CrB-type ScSi (Cmcm): calculated and measured properties

Melting point. Measurements give 1785 °C, or 2058 K (possibly incongruent). Calculations give 2114 K with DFT-r2SCAN.

Thermal expansion at 300 K. Experiment gives 9.4 10⁻⁶/K (293 to 853 K). Calculations give 9.3 10⁻⁶/K with DFT-r2SCAN, 9.282 10⁻⁶/K with PET-OMAD-S (machine-learned potential) and 8.784 10⁻⁶/K with DFT-PBEsol.